Calculated properties

1. isolated system of one neutral bromine atom and one neutral rhenium atom, lowest-energy state found, with respect to the isolated atoms: scalar-relativistic MP2 (remark: not checked against measurements; lacks spin-orbit coupling, which matters here; less sure, as one determinant describes the pair poorly) interaction energy at a separation of 2.2 Å -2.139 eV
2. (314̄0)-plane 180° domain wall of wz-ZnS, kinked IDB*, kink spacing 3½ cells, migrating by kink motion, +4% biaxial strain perpendicular to the polar axis: r2SCAN+rVV10 mean Zn bond length inside a domain 2.371 Å, avg. Zn bond length, DW region 2.373 Å, mean bond length of Zn at the moving wall's transition state 2.382 Å
3. single Sb atom on freestanding monolayer 1H-MoS₂ with a top-and-bottom S pair both substituted by O, adsorption configuration, supercell of 81 atoms excluding the adatom: HSE06+rVV10 on r2SCAN+rVV10 geometries top filled electronic level, measured from the vacuum level on the side where the atom sits -5.64 eV, E_LUMO vs. vacuum level on the side with the atom -4.36 eV
4. amorphous 1:1:2 indium-gallium-zinc oxide, O atom (bonded to 2 Ga and 2 Zn at 1.84 to 2.27 Å), defect-free quenched configuration #3: r²SCAN (remark: such values missed their lab check; a learned potential made the glass) NQCC C_Q for ¹⁷O 5.62 MHz, EFG asymmetry parameter η 0.28
5. gas-phase electron-impact dissociative ionization BeS + e⁻ → Be⁺ + S + 2e⁻: B2GP-PLYP-D3(BJ)//ωB97X-D3(BJ) (remark: not checked against measurements) thermochemical threshold Eth(0 K) 12.23 eV
6. hydroxylated SiO₂(101) in the α-cristobalite phase with 4.9 single (Q³) silanol sites per nm², reaction O-H* + MoOCl4 → O-MoOCl3* + HCl, A = 1.63 nm² per cell: r2SCAN+rVV10 (remark: not checked against measurements) reaction energy to the adsorbed products, relative to the separated reactants -0.71 eV, E(separated products) − E(separated reactants) -0.21 eV, product desorption energy 0.51 eV
7. HF attack on a Si(OSiH₃)(OH)₂-OH cluster representing SiO₂ with Si–O bond rupture in aqueous medium, plus 3 explicit H2O, etchant conc. 1 M, proceeding associatively: B3LYP-D4/C-PCM (remark: this method missed its lab check) free-energy increase ΔG at 25 °C between the two states identified by ωB97M-V as setting the barrier 63.4 kJ mol⁻¹
8. gaseous RhCl2, name: rhodium dichloride: ωB97M-V//ωB97X-D3(BJ) Rh 4d character of the vertically ionized orbital 97 %, RMS radius of the orbital vacated by vertical ionization 1.0 Å
9. the reaction cyclo[CH(SiCl3)CHCHCHCH]* → cyclo[CH(SiCl2)CHCHCHCH]* + Cl* on Si-terminated TiSi(210) (axes b < c < a): rev-vdW-DF2 (remark: this method missed its lab check) activation energy from the adsorbed reactant 0.63 eV, transition-state energy referenced to the vapour-phase reactant -0.39 eV
10. supported Co_4 cluster on bare GaN(101̄0), not reacted with the substrate: HSE06+D3(BJ)//r2SCAN+rVV10 (remark: the same calculation in r2SCAN+rVV10 missed its lab check; the program warned about an electronic state; the flat form isn't level) energy of the heaped or upright form less the flat-lying form 0.64 eV
11. gaseous Hf(NHSi(NH2)3)(MeCp)(CH3)2: ωB97X-D3(BJ) dipole moment μ 2.78 D
12. reactant-complex minimum on the gas-phase potential energy surface for the protolysis NbCl₅ + (CH₃)₃CNH₂ → Nb((CH₃)₃CNH)Cl₄ + HCl, singlet spin state: ωB97X-D3(BJ) Nb-Cl bond length (bond that breaks during the reaction) 2.32 Å, Mayer bond order of the Nb–Cl bond broken in the reaction 1.11, H-N bond length (bond that breaks during the reaction) 1.02 Å, Mayer bond order of the H–N bond broken in the reaction 0.95, distance between the Nb and N atoms that become bonded in the reaction 2.35 Å, Nb-N Mayer bond order (bond formed by the reaction) 0.41
13. monoclinic hafnia (P2₁/c, monoclinic), nitrogen replacing oxygen, 3-fold Hf-coordinated O site, mean distance 2.08 Å, total magnetic moment 0 μB for q = +3 and 1 μB for q = +2, metastable configuration for q = +2: HISS (remark: one charge is never the lowest (negative U); a lower electronic state was found; the host also self-traps holes; such values missed their lab check) vertical excitation energy from the VBM to the defect level, initial charge state +3 6.25 eV
14. gaseous BuPO3H2, name: butylphosphonic acid: PBE0-D3(BJ)//ωB97X-D3(BJ) (remark: not checked against measurements) AIE (cation rearranges) 8.36 eV
15. bare Ru(0001) surface, tetrakis(dimethylamido)hafnium adsorbed on a full inhibitor layer of benzaldehyde (bound by benzaldehyde → C7H5O* + ½ H2; 2.5 per nm²), A = 1.57 nm² per cell: rev-vdW-DF2//r2SCAN+rVV10 (remark: not checked against measurements) adsorption energy for molecular (undissociated) adsorption, negative if favourable -0.78 eV
16. otherwise H-covered 4H-SiC(000-1) with bilayer steps, reaction PH3(g) → PH2* + H* (dissociative adsorption; PH2 goes to the Si atom and H to the C atom) at an atom of a step's edge and the lower terrace's nearest (bare Si and bare C), 2.62 nm² cell: HSE06-D3(BJ)//r2SCAN+rVV10 (remark: r2SCAN+rVV10 missed its lab check on barriers) activation energy from the adsorbed state 0.21 eV, transition state energy with respect to the isolated reactants -1.46 eV, activation energy for the back reaction 2.53 eV
17. TiN(111) capped by 1 ML O in the next-layer N positions, with one in three O bearing H, reaction O-H* + AlMe3 → O-AlMe2* + CH4 (AlMe3 = trimethylaluminium), A = 0.93 nm² per cell: r2SCAN+rVV10 d(Al–O) of the new bond in the product 1.75 Å
18. bare Cu(111) surface, reaction C2H5O* → C2H4O + H* at a full inhibitor layer of ethanol (bound by EtOH → C2H5O* + ½ H2; 4.7 per nm²), A = 1.48 nm² per cell: transition-state theory on optB88-vdW//r2SCAN+rVV10 (remark: r2SCAN+rVV10 missed its lab check on layers' densities and losses) base-10 logarithm of the per-site net rate in s⁻¹ at 150 °C, assuming no competing reactions 3.3, base-10 logarithm of the per-site net rate in s⁻¹ at 250 °C, assuming no competing reactions 5.3, base-10 logarithm of the per-site net rate in s⁻¹ at 350 °C, assuming no competing reactions 6.6, base-10 logarithm of the per-site net rate in s⁻¹ at 450 °C, assuming no competing reactions 7.6
19. Pb substituting for S in free-standing monolayer 2H-MoS₂: r2SCAN+rVV10+SOC (remark: such values missed their lab check) (+1/+2) double donor level above the valence band -0.70 eV, (+1/+2) double donor level below the conduction band 2.43 eV, defect level ε(+2/+1) with respect to the vacuum level -6.83 eV, (0/+1) donor level above the valence band 0.23 eV, (0/+1) donor level below the conduction band 1.50 eV, defect level ε(+1/0) with respect to the vacuum level -5.90 eV
20. β-phase Si₃N₄ (0001) surface with areal densities of 6.0 NH₂/nm² and 6.0 NH/nm², band of the N-H stretch of NH bonded to two Si (one mode per cell) at the reacting site after the step N-HfCl3* + NH3 → N-HfCl2(NH2)* + HCl (earlier: HfCl4 binds at N-H and loses Cl as HCl), in-plane cell area of 1.5 nm²: PBEsol (remark: such values missed their lab check in r2SCAN+rVV10; the product may have lower forms) harmonic wavenumber 3343 cm⁻¹
21. amorphous Al2O3 on amorphous InGaZn4O7, Al atom (bonded to 5 O at 1.83 to 1.94 Å; 3.7 Å from the defect's centre; 3.6 Å into the amorphous Al2O3 from the interface) at an O vacancy with added 2 H (charge +2; 0.1 Å into the amorphous Al2O3 from the interface) in a stack: HSE06 ΔSCF (remark: atoms' shifts narrowly missed their lab check; one small model of the interface; includes a wider rearrangement of the stack; atoms move off their sites; the frozen core made Al's shifts 12% off in test molecules) ΔEB(Al 2p) relative to the same atom in the defect-free system 1.39 eV
22. polycrystalline CsCl-type RhAl interconnect line with a 1 nm nonconducting liner, trench twice as deep as wide, 295 K, diffuse walls, grain length three times the conductor's width: LAK + a Boltzmann-Landauer line model (remark: not checked against measurements; some of the line model's inputs missed their lab checks; the grain boundaries' resistance may not be converged) resistance per unit length for a 12 nm wide trench 1460 Ω/μm
23. Si₀.₅Ge₀.₅(100)-(2×1) with its dimer atoms each bearing one F, etch step (*Si)GeF3 + HF(g) → *SiH + GeF4(g) (HF breaking the last Ge-Si back bond; once the site has reacted with 2 F2), initial bond lengths at one Ge site: Ge–F 1.70, 1.74, 1.75 Å, Ge–Si 2.38 Å, cell area 1.22 nm²: r2SCAN+rVV10 (remark: one random arrangement of the alloy) bond length of the newly formed Si–H bond in the product state 1.48 Å
24. TaN adsorbed on N-terminated ε-TaN(10-11): rev-vdW-DF2 (remark: this method missed its lab check) ΔEf (vs. Ta(s), NH₃(g), H₂(g)) -0.41 eV